First-principles data

| Crystal | Space group | System | Theory | Remark | Result |
|---|---|---|---|---|---|
| GaAl2N3 | Cc | N_Al, Wyckoff site 4a, (x, y, z) = (0.5, 0.08, 0.5), atomic chemical potentials minimizing the defect formation energy | r²SCAN with HSE06 band edges | further charges may be stable | energy of defect formation with the Fermi level at the gap centre 9.12 eV |
| InGeS3(1 0 0) surface | C2/m | S termination above S and InGe | r²SCAN+rVV10 | - | surface formation energy 0.21 J/m^2 |
| NaSn2(PO4)3 | R-3c | Tb on Na's site, in the growth that favours it most | r²SCAN with HSE06 band edges | further charges may be stable | formation energy E_f of the defect with charge +2 for a Fermi level at the top of the valence band -3.89 eV; formation energy E_f of the defect with charge +1 for a Fermi level at the top of the valence band -0.41 eV; formation energy E_f of the defect with charge 0 for a Fermi level at the top of the valence band 2.27 eV |
| BaZn2(AsO4)2 | P2_1/c | K_Ba | DD-RSH-CAM | - | E(+1/0) - E_VBM 2.11 eV; donor ionization energy (+1/0) 5.75 eV; acceptor ionization energy (0/−1) 2.64 eV; E_CBM - E(0/−1) 5.21 eV |
| Pr3Tl5(0 0 1) surface | Cmcm | Tl termination above 2 Pr | r2SCAN | - | workfunction 3.49 eV |
| cubic K3Sb | Fm-3m | (110) surface, ending in K3Sb over K3Sb | r²SCAN+rVV10 | - | surface formation energy 0.37 J/m^2 |
| SnF4 | I4/mmm | Li_i, defect formation energy minimized over growth conditions | r²SCAN+rVV10 with HSE06 band edges | further charges may be stable | formation energy E_f of the defect with charge +1 for a Fermi level at the top of the valence band -3.72 eV |
| C6H10MnN8O | P-1 | - | r²SCAN+rVV10 | - | energy cost of exfoliation per unit area (ΔE_exf) 25.3 meV/Å²; exfoliation energy 29 meV/atom; rigid-layer exfoliation energy 30.8 meV/Å²; ionisation energy of the monolayer 4.44 eV |